DFT results

tetragonal PtLaGe (space group I4₁md) | r²SCAN | formation energy from the elements: -1.21 eV atom⁻¹
Zn3SO2 (space group Pm) | LDA (remark: doubtful: it includes the strain energy of another functional's geometry) | formation energy from the elements: -1.32 eV atom⁻¹
hexagonal Al₅NiSc₃ (space group P6̄2m) | r²SCAN | formation energy from the elements: -0.60 eV atom⁻¹
tetragonal Ni₂GeS₄ (space group I4̄2m) | TM (remark: doubtful: it includes the strain energy of another functional's geometry) | formation energy from the elements: -0.26 eV atom⁻¹